First-principles data

We ran r2SCAN meta-GGA on tetragonal ZrNiGa5 [P4/mmm, tetragonal] and found that its mean Bader charge (Zr) is 1.35 e, its mean Bader charge (Ni) is -0.56 e and its mean Bader charge (Ga) is -0.16 e.

When triclinic FeCrF5 [P-1, triclinic] is calculated with r2SCAN+U, the mean Bader charge (Fe) is 1.63 e, the mean Bader charge (Cr) is 2.09 e and the mean Bader charge (F) is -0.75 e.

When orthorhombic Ra4SeS3 [Cmmm, orthorhombic] is calculated with r2SCAN+rVV10, the mean Bader charge (Ra) is 1.49 e, the mean Bader charge (Se) is -1.46 e and the mean Bader charge (S) is -1.50 e.

We ran r2SCAN meta-GGA on tetragonal Sc2MgPt4Al [P4/mmm, tetragonal] and found that its mean Bader charge (Sc) is 1.67 e, its mean Bader charge (Mg) is 1.61 e, its mean Bader charge (Pt) is -1.69 e and its mean Bader charge (Al) is 1.81 e.